Calculated properties

Compound; Space group; Case; Functional; Result
Ca4CoNi3O4; Fmmm; -; DFT (PBEsol); E_f -1.45 eV atom⁻¹
AuCa2NNi; P4/mmm; neutral Au antisite on the Ni site (Au_Ni), 30 atoms/cell; DFT (LDA); density of states within about 0.4 eV of the Fermi energy 0.485 states/eV per atom